{"formula": "sinoite (Si2N2O)", "case": "aluminum dopant on a silicon site complexed with a phosphorus dopant on a silicon site, charge +1, spin 1/2, about C1 symmetry, nucleus: Si with 1 O at 1.61 Å and 3 N at 1.70 to 1.77 Å, 1.77 Å from the atom with the most spin", "xc": "HSE06 hybrid DFT", "remark": "the isotropic part lacks core polarization", "principal ²⁹Si hyperfine value (smallest in size) [MHz]": 25.4, "principal ²⁹Si hyperfine value (middle in size) [MHz]": 25.9, "principal ²⁹Si hyperfine value (largest in size) [MHz]": 26.1}